PBEsol (partly with r2SCAN force constants) + T-matrix and Boltzmann transport run on 4H-SiC, B_{i} center, 4H polytype, +1 charge state, defect concentration 1×10²⁰ cm⁻³, free-carrier scattering neglected, directionally averaged (remark: the same calculation in r2SCAN missed its lab check on dopants that give free carriers; the defect's scattering is probably a little low; from a small supercell, whose images affect the defect strongly) finished: reduction of the lattice thermal conductivity at 300 K = 37 %, added thermal resistivity at 300 K = 1.4 m K/kW
PBEsol (partly with r2SCAN force constants) + T-matrix and Boltzmann transport run on ZnInGaO4 [R3m], vacancy on O's site, ordered model, (3 Ga + 1 Zn)-coordinated O site, neutral, 1e20 defects/cm³, averaged over directions (remark: the same calculation in r2SCAN missed its lab check; the real, disordered material conducts heat much less well; probably a little high, from the phonon mesh; a lower structure may have been missed; this charge state may not be the stable one) finished: reduction of the lattice thermal conductivity at 300 K = 15 %, added thermal resistivity at 300 K = 7.6 m K/kW